crystal	symmetry	case	theory	result	experiment
hafnium sulfide (HfS2)	-	two-dimensional crystal	PBEsol	calculated band-gap energy 0.98 eV	-
tantalum niobium carbide (TaNbC2)	P-6m2	-	PBE	a-axis lattice constant 3.110 Å; lattice constant c 5.354 Å; ρ 11.03 g cm⁻³; ⟨dNN⟩ 2.238 Å; minimum atomic pair distance r_min 2.237 Å	-
CuAu-type GaInP2	-	-	GW (G0W0 from PBE)	calculated band-gap energy 1.60 eV	Ga0.5In0.5P (alloy, F-43m): band gap 1.98 eV
NaCl-type BiLu	-	-	PBE	E_f -0.74 eV atom⁻¹	-